Calculations on AgMgRhH6 (F-43m) with MACE-MPA-0 (machine-learned potential) yield a bulk elastic modulus of 71 GPa. Calculations on Li2Pb2S3 (C2/m) with LC-ωPBE yield a bulk elastic modulus of 30 GPa. With DFT-PBEsol, we obtain for Be3SO2 (Cmc21) a bulk elastic modulus of 162 GPa. Calculations on NaScTi2O6 (R3) with MACE-MPA-0 (machine-learned potential) yield a bulk elastic modulus of 125 GPa. With PET-OMAD-S (machine-learned potential), we obtain for Ti6PdAg (Pm-3) a bulk elastic modulus of 126 GPa. Calculations on Al5P2Sb3 (I-4m2) with DFT-PBEsol yield a bulk elastic modulus of 64 GPa. Calculations on HfZrCu4 (F-43m) with DFT-PBEsol yield a bulk elastic modulus of 147 GPa. Calculations on Hf2Pt3Al (R-3m) with MACE-MPA-0 (machine-learned potential) yield a bulk elastic modulus of 184 GPa.